Simulation summary

Task: estimate the DFT (r2SCAN) result for an O atom (of a hydroxyl; neighbours Ga at 1.93 Å (which has 5 O), Ga at 1.96 Å (5 O); H at 0.981 Å; 0.98 Å from the defect) at interstitial H (charge -1; as a hydroxyl; nearest metals Ga at 2.4 Å, Ga at 2.5 Å, Ga at 2.5 Å, Ga at 2.6 Å and Ga at 2.7 Å) in amorphous form of Ga2O3 (remark: not checked against measurements; a learned potential made the glass; metals trap two of the electrons, and in HSE06 such forms are almost never as stable as charge +1; includes a lasting rearrangement of the glass; without the cell's charged background, about 0.2 eV higher per unit of positive charge; with the core hole its sign may differ).
Answer: O 1s binding energy shift in the initial-state approximation, relative to the O mean in the pristine film -0.29 eV and initial-state O 1s core-level binding energy shift relative to the same atom in the defect-free structure -0.59 eV

Task: estimate the ωB97M-V//ωB97X-D3(BJ) result for the reaction C4H2⁺(g) → CHCCC⁺(g) + H(g) (parent molecule: butadiyne) (remark: not checked against measurements; unsure, as CCSD(T) disagrees).
Answer: dissociation energy D_0 5.53 eV

Q: What does HSE06-D3(BJ)//r²SCAN+rVV10 give for the reaction [C5H7O2]* + WCl5 → Cl* + [C5H7O2]WCl4 at a full inhibitor layer of acetylacetone (enol) (bound by Hacac + OH* → C5H7O2* + H2O; 3.6 per nm²) on OH-terminated amorphous Al2O3 (7.2 OH nm⁻²) (1.11 nm² surface unit cell) (remark: not checked against measurements; from a constrained structure, not a true saddle; one patch of a glass that a learned potential made; the slab has a lower form; the true top may be higher)?
A: The apparent barrier (transition state vs. separated reactants) is 2.47 eV and the activation energy Ea referenced to the adsorbed state is 3.21 eV.

Task: estimate the r²SCAN+rVV10 result for the reaction O-H* + Hf(MeCp)2Me(OMe) → O-Hf(MeCp)2Me* + MeOH (Hf(MeCp)2Me(OMe) = methoxo(methyl)bis(methylcyclopentadienyl)hafnium) at a full inhibitor layer of acetic acid (bound by AcOH + OH* → C2H3O2* + H2O; 3.4 per nm²), less one molecule per cell, on OH-terminated amorphous SiO2 (4.1 OH nm⁻²) (1.45 nm² surface unit cell) (remark: one patch of a glass that a learned potential made; the slab has a lower form).
Answer: shorter active H-O distance in the transition state 1.07 Å, transition-state H-O distance of the reacting pairs, longer of the two 1.35 Å, shorter active Hf-O distance in the transition state 2.19 Å and transition-state Hf-O distance of the reacting pairs, longer of the two 2.66 Å

Q: What does scalar-relativistic r²SCAN give for an isolated system of one neutral sulfur atom and one neutral cesium atom (minimum-energy electronic state among those found)?
A: The energy of the second-lowest electron configuration found relative to the lowest at r = 0.25 Å is 0.55 eV, the energy of the second-lowest electron configuration found relative to the lowest at r = 0.3 Å is 0.21 eV, the energy of the second-lowest electron configuration found relative to the lowest at r = 0.4 Å is 0.51 eV, the energy of the second-lowest electron configuration found relative to the lowest at r = 0.45 Å is 0.12 eV, the energy of the second-lowest electron configuration found relative to the lowest at r = 0.6 Å is 0.06 eV and the energy of the second-lowest electron configuration found relative to the lowest at r = 0.9 Å is 0.98 eV.

Q: What does r²SCAN+rVV10 give for Ti(0001)-supported Ir6 cluster (lowest-energy isomer identified, without surface reaction) (remark: this method missed its lab check; a larger cell may hold a lower, longer shape; the slab's magnetism may be an artefact)?
A: The ΔE for detaching one adatom to infinite separation on the surface is 0.33 eV.

Task: estimate the PBE0-D3(BJ)//ωB97X-D3(BJ) result for the gas-phase ion-pair formation e⁻ + SbH2I → SbH2⁺ + I⁻ + e⁻ (remark: not checked against measurements).
Answer: Eth (thermochemical, 0 K) 7.92 eV

Q: What does ωB97X-D3(BJ) give for the gas-phase abstraction reaction of Al(CH3)2Cl with CH3 to give Al(CH3)2 and CH3Cl?
A: The entropy of the doublet transition state relative to the separated reactants at 298 K and 1 bar is -129.6 J/(mol K) and the ZPE correction to the doublet barrier height measured from the isolated reactants is 14.3 kJ/mol.

Q: What does r²SCAN+rVV10 give for the reaction Ru(dmbd)(CO)2* + H2 → Ru(dmbd)(CO)2(H2) (which leaves the surface) on amorphous HfO2 with 6.7 OH per nm², carrying the product of Ru(dmbd)(CO)3 → Ru(dmbd)(CO)2* + CO (1.19 nm² cell) (remark: not checked against measurements; a lower path may exist; one patch of a glass that a learned potential made; the precursor's own reaction is doubtful; the reference surface relaxed to a lower form; the saddle may be that of another motion)?
A: The apparent barrier (transition state vs. separated reactants) is 0.65 eV.

Task: estimate the HISS result for a substitutional chlorine impurity (Cl_O) in amorphous In-Ga-Zn-O of composition In:Ga:Zn = 1:3:6 (original O-site coordination: 1 Ga + 3 Zn at 1.83, 1.94, 1.94 and 2.40 Å, respectively) (remark: a learned potential made the glass; not checked against measurements; one site in one model).
Answer: ΔE for filling V_O with ½Cl2 (q = 0 → +1, EF = E_CBM, negative if favorable) -1.03 eV and ΔE for filling V_O with ½Cl2 (q = +2 → +1, EF = E_CBM, negative if favorable) -2.16 eV

Task: estimate the ωB97M-V//ωB97X-D3(BJ) result for the gas-phase dissociation SnMe2Cl2⁻ → SnMeCl2⁻ + CH3 (remark: not checked against measurements).
Answer: dissociation energy D_0 0.93 eV

Task: estimate the ωB97X-D3(BJ) result for gaseous BH3(PH3)⁻ (doublet, in loosely held pieces, anion of: trihydrido(phosphine)boron) (remark: the ion is at best metastable).
Answer: shortest B–H distance 1.229 Å and B–P distance 3.285 Å